Calculated properties

r2SCAN+rVV10 gives AlMe3 adsorbed on InP(100)-(2×2), ending in P dimers with one H each (coverage 0.72 per nm², reacted: split into AlC2H6 (on P) and CH3 (on P), 1 Al-C bond opened) (remark: not checked against measurements; counts from the monomer, though the vapour can be largely dimers; other products may be lower) a reactive chemisorption energy, gas-phase reference (negative = exothermic) of -2.12 eV.

r2SCAN+rVV10 predicts that a surface Si atom (bonded to 3 O, and to O of the adsorbate; 1.0 Å below the adsorbate-free surface's top heavy atom) beside reacted HCHO (turned into CH3O2 (with OH from the slab, on Si)) on α-quartz SiO2(0001) with 9.7 geminal silanols per nm² (coverage 0.70 per nm²) (remark: other products may be lower) has a distance from Si to its nearest bonded O neighbour of 1.61 Å, a length of the longest silicon–oxygen bond of 1.62 Å and a length of the Si-O bond to the adsorbed species of 1.64 Å.

B2GP-PLYP-D3(BJ)//ωB97X-D3(BJ) predicts that gaseous Ni(CO)3(CNMe) (name: tricarbonyl(methyl isocyanide)nickel) (remark: not checked against measurements; the double hybrid and the other functionals disagree; spin-contaminated; the ion is at best metastable; a dipole-bound anion wouldn't show in this basis) has an EA (adiabatic) of -1.05 eV.

PBE0-D3(BJ)/SMD//B3LYP-D4 predicts that the aqueous cleavage of the Si-H bond of Si(SiH3)3-H (a cluster model of silicon) by NH3 (3 further explicit waters, etchant at 1 mol/L, direct path with no adduct) (remark: this method missed its lab check; in ωB97M-V/SMD it lies below a neighboring minimum, so is no barrier from that side) has a relative free energy of the second transition structure (H transfer) at 25 °C, with the sum of the isolated reactants set to zero of 142.7 kJ/mol.

HSE06 on r2SCAN geometries predicts that an O atom (bonded to 4 In; 3.56 Å from the defect) at an O vacancy (charge 0; the missing O was bonded to 3 In; nearest metals In at 2.0 Å, In at 2.1 Å, In at 2.3 Å, In at 2.9 Å and Zn at 3.2 Å) in In-Ga-Zn oxide (amorphous, 10:1:1 metal atomic ratio) (remark: such values missed their lab check; a learned potential made the glass; it may ionize in a larger cell) has a ¹⁷O quadrupole coupling constant (C_Q) of 1.40 MHz.

ωB97M-V//ωB97X-D3(BJ) gives gaseous CH3CF=CH2 (name: 2-fluoropropene) a C 2p AO contribution to the ionized MO (vertical ionization) of 81 %, a F 2p AO contribution to the ionized MO (vertical ionization) of 11 %, a H 1s AO contribution to the ionized MO (vertical ionization) of 5 % and an RMS radius of the vertically ionized orbital of 1.4 Å.

PBE0-D3(BJ) gives the gas-phase reaction VMe4 + H2O → VMe3(OH) + CH4 (remark: not checked against measurements; the barrier from the reactants' complex may be much higher) a ΔH^‡ at 298 K for one step, referenced to isolated reactants of 22.0 kJ/mol and an Eyring activation entropy of one step at 298 K and 1 bar, with separated reactants as reference of -156 J/(mol K).

HSE06 (partly with r2SCAN force constants) + T-matrix and Boltzmann transport gives Zn replacing Ga (Zn_{Ga}) in zinc blende GaSb in F-43m (charge -1, no free-carrier scattering, 1e20 defects/cm³, 300 K, relaxation-time approximation) (remark: the same calculation in r2SCAN missed its lab check on dopants that give free carriers; the defect's scattering is probably a little low) a 50% accumulation frequency of the lattice thermal conductivity of 1.2 THz and a phonon MFP Λ at κ_cum/κL = 50% of 630 nm.